fenaksite (KNaFeSi₄O₁₀)
functional: r²SCAN+U shifted to the HSE06 gap
refractive index for 589 nm light polarised at an angle of 53° to the b-axis: 1.58
refractive index at 589 nm for light polarized at 28° to a: 1.58
n (λ = 589 nm, E at 32° to c): 1.59

ZnGaF6 in R-3
functional: r²SCAN shifted to the HSE06 gap
no(589 nm): 1.50
refractive index nc at 589 nm: 1.54

Sb₄(P₂Se₆)₃ in P2₁/c
functional: r²SCAN+rVV10 shifted to the HSE06 gap
n (λ = 589 nm, E at 8° to c): 3.38
refractive index nb at 589 nm: 3.72
refractive index at 589 nm for light polarized almost perpendicular to the bc plane: 3.74

Bi₂S₃ in C2/m
functional: r²SCAN shifted to the HSE06 gap+SOC
refractive index at 589 nm for light polarized at 19° to a: 3.84
n (λ = 589 nm, E at 25° to c): 4.17
refractive index nb at 589 nm: 4.69

Rb₄CuGe₂O₇ in P1̄
functional: r²SCAN shifted to the HSE06 gap
refractive index for 589 nm light polarised at an angle of 31° to the b-axis: 1.59
refractive index at 589 nm for light polarized at 23° to a: 1.60
n (λ = 589 nm, E at 43° to c): 1.67

LaNiIrO₆ in P312
functional: r²SCAN+U shifted to the HSE06 gap
no(589 nm): 3.22
refractive index nc at 589 nm: 2.72

Cs₃U₂Ge₂O₁₁ in P2₁/c
functional: r²SCAN+U shifted to the HSE06 gap
refractive index at 589 nm for light polarized at 7° to a: 1.79
refractive index nb at 589 nm: 1.79
principal refractive index at 589 nm (axis nearly normal to the ab plane): 1.83

ordered RbNaSe₀.₅S₀.₅ in P4mm
functional: r²SCAN+rVV10 shifted to the HSE06 gap
no(589 nm): 1.96
refractive index nc at 589 nm: 1.99

Cs₃TbEr₂S₆ in C2/m
functional: r²SCAN+rVV10 shifted to the HSE06 gap
refractive index along c* at a wavelength of 589 nm: 2.23
index of refraction along a at a wavelength of 589 nm: 2.30
refractive index nb at 589 nm: 2.30

Rb2MoF6 in P-3m1
functional: r²SCAN+U shifted to the HSE06 gap
no(589 nm): 1.59
refractive index nc at 589 nm: 1.56

VP₄O₁₂ in C2/m
functional: r²SCAN+U shifted to the HSE06 gap
refractive index nb at 589 nm: 1.57
n (λ = 589 nm, E at 32° to c): 1.58
refractive index at 589 nm for light polarized at 19° to a: 1.82

Sr₃S₂Cl₂ in C2/m
functional: r²SCAN+rVV10 shifted to the HSE06 gap
n (λ = 589 nm, E at 45° to c): 1.83
refractive index at 589 nm for light polarized at 31° to a: 1.88
refractive index nb at 589 nm: 1.89

TlPbO(AsO₄) in C2/c
functional: r²SCAN shifted to the HSE06 gap
refractive index n at 589 nm for polarisation normal to (100): 2.08
refractive index nc at 589 nm: 2.18
refractive index nb at 589 nm: 2.20

KTl₂TaSe₄ in I4̄2m
functional: r²SCAN+rVV10 shifted to the HSE06 gap
no(589 nm): 2.88
refractive index nc at 589 nm: 2.62

O2F in Cm
functional: r²SCAN+rVV10 shifted to the HSE06 gap
refractive index nb at 589 nm: 1.36
n (λ = 589 nm, E at 10° to c): 1.48
refractive index at 589 nm for light polarized at 31° to a: 2.34

CsLiSrBr₄ in P2₁/m
functional: r²SCAN+rVV10 shifted to the HSE06 gap
refractive index nb at 589 nm: 1.76
refractive index n at 589 nm for polarisation normal to (100): 1.76
refractive index nc at 589 nm: 1.78

Na₂Pd(NO₂)₄ in Pna2₁
functional: r²SCAN shifted to the HSE06 gap
index of refraction along a at a wavelength of 589 nm: 1.85
refractive index nb at 589 nm: 1.84
refractive index nc at 589 nm: 1.95

Cu₂C₂N₃H₂Br₂ in C2/c
functional: r²SCAN shifted to the HSE06 gap
n (λ = 589 nm, E at 60° to c): 0.44
refractive index for 589 nm light polarised at an angle of 4° to the b-axis: 1.38
refractive index at 589 nm for light polarized at 19° to a: 1.99

RbGeNbS₅ in P1̄
functional: r²SCAN+rVV10 shifted to the HSE06 gap
refractive index at 589 nm for light polarized at 53° to a: 2.55
refractive index for 589 nm light polarised at an angle of 28° to the b-axis: 2.83
n (λ = 589 nm, E at 33° to c): 3.14

C₁₀H₁₈N₂O₈Zn in P2₁/c
functional: r²SCAN+rVV10 shifted to the HSE06 gap
refractive index at 589 nm for light polarized at 47° to a: 1.55
n (λ = 589 nm, E at 22° to c): 1.72
refractive index nb at 589 nm: 1.75

TlCoNbSe3 in P21/m
functional: r²SCAN shifted to the HSE06 gap
refractive index nb at 589 nm: 3.49
refractive index n at 589 nm for polarisation normal to (100): 3.68
refractive index nc at 589 nm: 4.35

MgCo3MnO8 in C2
functional: r²SCAN+U shifted to the HSE06 gap
refractive index along c* at a wavelength of 589 nm: 2.26
refractive index for 589 nm light polarised at an angle of 5° to the b-axis: 2.73
refractive index at 589 nm for light polarized at 5° to a: 2.80

Be2Am2SiO7 in P-421m
functional: r²SCAN shifted to the HSE06 gap
no(589 nm): 1.93
refractive index nc at 589 nm: 1.85

(N2H6)(AsF3)F2 in Ama2
functional: r²SCAN+rVV10 shifted to the HSE06 gap
index of refraction along a at a wavelength of 589 nm: 1.57
refractive index nb at 589 nm: 1.57
refractive index nc at 589 nm: 1.52